We ran HSE06-D3(BJ)//r²SCAN+rVV10 with a ωB97M-V cluster correction on the etch step (*O)3SiF + HF(g) + iPrOH(g) → (*O)2SiF2 + *OH + CH3(CH(CH3)(OH))(g) (HF breaking the Si-O back bond, with iPrOH as the proton's relay) on hydroxylated (101) face of α-cristobalite (SiO2) bearing 4.9 Q³ silanols per nm² (1.63 nm² cell) (remark: r2SCAN+rVV10 missed its lab check on barriers; a higher saddle may lie on the way; a lower path may exist) and found that its forward barrier from the adsorbed state is 1.47 eV, its saddle-point energy relative to the separated-reactant asymptote is 0.10 eV and its energy barrier for the back reaction from the adsorbed product complex is 0.69 eV.
When the etch step (*Si)2(*SiH)SnF + HF(g) + H2O(g) → (*Si)(*SiH)SnF2 + *SiH + H2O(g) (HF breaking the Sn-Si back bond, with H2O as the proton's relay; Sn in place of the reacting Si atom) on H-terminated Si(100)-(2×1), one H per dimer atom (1.18 nm² cell) is calculated with HSE06-D3(BJ)//r²SCAN+rVV10 (remark: r2SCAN+rVV10 missed its lab check on barriers), the activation energy Ea, referenced to the adsorbed state is 1.80 eV, the saddle-point energy relative to the separated reactants is 0.77 eV and the energy barrier of the back reaction from the adsorbed products is 1.10 eV.